Simulation summary

PBE+D3(BJ) run on Mo4S3Se2Te3 [P3m1] finished: lattice constant a = 3.302 Å, lattice constant c = 25.65 Å
DFT-PBEsol run on Y2HfTiO7 [Cm], neutral O monovacancy (site 2 of 5), 33-atom cell, from the pure elements finished: formation energy = 6.43 eV
PET-OMat-S (machine-learned potential) run on NiAs-type CrSb [P63/mmc], (10-10) surface, 10.3 Å film finished: surface energy = 0.89 J/m2
DFT-PBEsol run on (11-20)-oriented GeSiCSn surface [R3m], 3.8 Å film finished: ionization potential = 4.92 eV
PBE+D3(BJ) run on ReSTe [R3m], 2D slab, 4 layers finished: computed band gap = 0.00 eV
DFT-PBE run on (110)-oriented Pd2LiBi surface [Fm-3m], 6.8 Å film finished: work function = 3.83 eV
DFT-PBEsol run on ordered InP0.5Sb0.5 [R3m] finished: density of states within about 0.4 eV of the Fermi level = 0.081 states/eV per atom
DFT-PBEsol run on ZrTiN2 [P4/mmm], Pb substituting for Ti, 1 in 8 finished: substitution energy = 6.77 eV
PBE+D3(BJ) run on TaMoS4 [Pm] finished: lattice constant a = 5.614 Å, lattice constant b = 3.235 Å, lattice constant c = 6.164 Å, density = 6.314 g/cm³, mean distance to the nearest neighbour = 2.421 Å, β of the conventional cell = 107.8 °
DFT (LDA) run on (11-20)-oriented Ge3C surface [P-6m2], 3.6 Å film (remark: doubtful: it includes the strain energy of another functional's geometry) finished: surface energy = 0.43 J/m2
DFT (LDA) run on silver chromium disulfide (AgCrS2) [R3m], (11-20) facet, 6.9 Å film finished: largest spin moment on one atom = 3.054 μB
PBEsol+D3(BJ) run on BiSb3Te4Se2, 2D slab finished: electron affinity = 4.19 eV
DFT-PBEsol run on GeSi2N4 [Imma], neutral Ge monovacancy, 28-atom cell, from the pure elements finished: formation energy = 7.10 eV
DFT-PBE run on HfGe2TiO8 [Cmmm], substitutional Ta on the Ge site, 1 in 4 (remark: doubtful) finished: net spin moment of the cell = 0.333 μB, largest spin moment on one atom = 0.099 μB
RPBE run on (010)-oriented InGaAlAs3 surface [Imm2], 6.2 Å film (remark: doubtful: it includes the strain energy of another functional's geometry) finished: surface energy = 0.49 J/m2
DFT-PBE run on tantalum metal (Ta), film with its surfaces parallel to the (110) planes, about 9 Å thick, with Mo for the outermost Ta finished: mean distance to the nearest neighbour = 2.660 Å, height between the outermost atoms = 6.545 Å, distance from a replaced site to the nearest atom of the rest of the film = 2.660 Å